Mg6Ca6Sr in Immm, no. 71
functional: r²SCAN
density of states at the Fermi level: 0.80 per eV per atom

Ir2ScB2 in I4/mmm, no. 139
functional: r²SCAN
number of electrons in occupied 3d states per Sc atom: 1.7
centre of gravity of the occupied Sc 3d states with respect to the Fermi energy: -2.98 eV
number of electrons in occupied 5d states per Ir atom: 7.9
centre of gravity of the occupied Ir 5d states with respect to the Fermi energy: -3.79 eV
number of electrons in occupied 2p states per B atom: 2.6
centre of gravity of the occupied B 2p states with respect to the Fermi energy: -4.47 eV